Simulation summary

[HSE] wurtzite aluminium nitride (P6_3mc, No. 186), Ca-Ca pair (Ca_Al–Ca_Al), charge -1, spin 1/2, about Cs symmetry, nucleus: N with 4 Al at 1.87 to 1.91 Å, 2.83 Å from the atom with the most spin, mean of 2 alike: smallest-magnitude principal value of the ¹⁴N hyperfine tensor = 1.40 MHz, ¹⁴N principal hyperfine coupling constant (middle by magnitude) = 1.42 MHz, A(¹⁴N) principal value (largest in magnitude) = 8.99 MHz, core contribution to A_iso(¹⁴N) = -2.35 MHz
[transition-state theory with Eckart tunneling on ωB97M-V//ωB97X-D3(BJ)] gas-phase exchange reaction between SiH[N(CH3)2]3 and SiH2Cl2 to form SiCl[N(CH3)2]3 + SiH3Cl (remark: not checked against measurements; part of the path wasn't followed, so the barrier may be higher): log10 of the reaction efficiency k/k_coll at 100 °C in the high-pressure limit = -23.5, log10 of the reaction efficiency k/k_coll at 200 °C in the high-pressure limit = -19.9, log10 of the reaction efficiency k/k_coll at 300 °C in the high-pressure limit = -17.4, log10 of the reaction efficiency k/k_coll at 400 °C in the high-pressure limit = -15.7
[HSE06 on r²SCAN geometries] elemental silicon (Si) (Fd-3m, No. 227), Be substituting for Si at the 90° Shockley partial, Burgers vector 1/6⟨112⟩, line along ⟨110⟩, glide plane (111), core structure: glide set, with the single-period reconstruction, one defect per 15.4 Å of line (remark: not checked against measurements): lowest-formation-energy charge state in the dislocation core, EF at midgap = 0.00 e, most stable charge state in the bulk with the Fermi level at mid-gap = -2 e, 0/-1 charge-state transition energy at the dislocation core, referenced to the bulk valence band edge = 0.69 eV, charge transition level ε(0/-1) in the bulk, relative to the VBM = 0.12 eV, charge transition level ε(-1/-2) in the bulk, relative to the VBM = 0.40 eV
[r²SCAN] Te-substituted InSb (F-43m, 1.56% Te occupancy on the Sb site, 2.3×10²⁰ cm⁻³), periodically arranged neutral impurities, cell dimensions from r2SCAN+rVV10 for the undoped crystal, no spin-orbit interaction (remark: not checked against measurements): rms electron–impurity matrix element times supercell volume at momentum transfer 0.83 Å⁻¹, 0.75 eV from the band edge = 100 eV Å³
[HSE] Si vacancy near the relaxed Si0.75Ge0.25(001)/SiO2 interface, 1.2 Å into the Si0.75Ge0.25 from interface 1, at a site bonded to 1 Ge + 1 O + 2 Si (remark: one site in one model; includes a wider rearrangement of the stack; its rebonding leaves an atom further out short of a bond; not converged with the cell's size; this method missed its lab check; includes rebonding): mass-weighted displacement ΔQ between charge states 0 and -1 = 8.8 amu^½ Å
[optB88-vdW//rev-vdW-DF2] O2* → 2 O* on Me-amd-precovered Ir(111) (2.5 Me-amd nm⁻²), 1.61 nm² cell, Me-amd: N,N'-dimethylacetamidinate (remark: the same calculation in rev-vdW-DF2 missed its lab check on clean surfaces' barriers; the clean surface's cell may differ in width): change in transition-state energy from the clean surface, with both energies relative to the gas = -0.43 eV
[rev-vdW-DF2] SiHCl3 adsorbed on Co/Si-terminated CoSi(100) precovered with 1.9 (EtCp) per nm², 1.56 nm² cell (remark: it may split as it lands): nearest surface Co distance from adsorbate Cl = 2.45 angstrom, d_max(Cl-Si) within the adsorbate = 2.09 angstrom, Si–H bond length in the adsorbate = 1.48 angstrom
[RPBE] lone Pt adatom on Pt(111) precovered with 0.25 ML of N (remark: not checked against measurements; the added element's arrangement is assumed): lowest hopping diffusion barrier = 0.279 eV
[LDA on PBEsol geometries] CoSi2 (Fm-3m), randomly placed Ag atoms on Co sites, 2.9 per 100 lattice sites, or 9% of the Co sites: g(EF), electronic density of states per atom at the Fermi level = 0.28 states/(eV atom)
[rev-vdW-DF2 on r²SCAN+rVV10 geometries] amorphous Y2O3, one Ar atom, at one cell's lowest site, centred 1.84 Å from the nearest atom of the undisturbed glass, closest contact Ar to O 2.61 Å (remark: not checked against measurements; a learned potential made the glass; bonds of the glass change): E(host + dissolved gas) − E(host) − E(free gas) = 1.20 eV
[HSE06 on r²SCAN+rVV10 geometries] Si-doped m-Hf0.75Zr0.25O2 (P21/c), 3.12 cat% Si, stress-free, Hf23Zr8SiO64 SQS supercell, one configuration (remark: not checked against measurements): energy referenced to the polar Pca21 structure = -67.1 meV per formula unit
[harmonic transition-state theory on rev-vdW-DF2] reaction AlH(CH3)2* → Al(CH3)2* + H* on Al-terminated RuAl(100) precovered with 1.9 dmbd per nm², 1.61 nm² cell, dmbd: 2,3-dimethylbutadiene (remark: this method missed its lab check on clean surfaces' barriers; the program warned about an electronic state): log10 of the site-normalized backward rate constant in s⁻¹ at unit coverages, 300 °C = 6.2
[r²SCAN] a-In-Zn-O (cation ratio In:Zn = 2:1), O atom (of a hydroxyl; neighbours Zn at 2.03 Å (which has 5 O), Zn at 2.05 Å (4 O), Zn at 2.18 Å (6 O); H at 0.971 Å; 0.97 Å from the defect) at interstitial H (charge -1; as a hydroxyl; nearest metals Zn at 2.4 Å, Zn at 2.5 Å, Zn at 2.5 Å, Zn at 2.6 Å and In at 3.0 Å) (remark: not checked against measurements; a learned potential made the glass; it may ionize in a larger cell; metals trap two of the electrons, and in HSE06 such forms are almost never as stable as charge +1; without the cell's charged background, about 0.2 eV higher per unit of positive charge; with the core hole its sign may differ): initial-state O 1s core-level binding energy shift relative to the O average in the defect-free film = 0.13 eV, initial-state chemical shift of the O 1s XPS binding energy from the same atom's defect-free value = 0.28 eV
[LDA] perovskite (SrTiO3)_8 containing 4 substitutional Ba at Sr positions, one quasi-random cell, (110) film at -2% biaxial strain, space group Ama2, pseudocubic axes a ≤ b (remark: not checked against measurements; for one orientation of the dopants; omits the quantum motion that keeps real SrTiO3 non-polar; includes local shifts around the defects): polar displacement parallel to a averaged over titanium sites = 0.060 angstrom, b component of the average Ti polar displacement = 0.060 angstrom, average Ti polar off-centering along c = 0.000 angstrom
[r²SCAN+rVV10] wurtzite ZnO with Li on 4.17% of the cation sites and Al on 4.17% of the cation sites, stress-free, one quasi-random Zn44Li2Al2O48 cell, uniform polarization reversal through the layered hexagonal structure: V‡ per cation site = 22.14 Å^3, c/a at the transition state = 1.306, computed band gap (at the transition state) = 1.43 eV
[ωB97M-V/C-PCM//B3LYP-D4] acid hydrolysis of the Ta–N bond by aqueous H3O⁺ in the TaO(OH)2-NHTaO(OH)2 cluster model of an oxidized tantalum nitride surface, 3 extra explicit H2O, [etchant] = 1 M, hydrolysis pathway (remark: this method missed its lab check; includes the metal's uptake of water; the metal may hold too few waters; forms with a further bridge, which can be much lower, were left out): Gibbs free energy of the reactant complex relative to the separated reactants at 25 °C = -175.7 kJ/mol, transition-state Gibbs energy with respect to the separated reactants (Ta–N scission, 25 °C) = -111.1 kJ/mol, G(product complex) − G(separated reactants) at 25 °C = -209.9 kJ/mol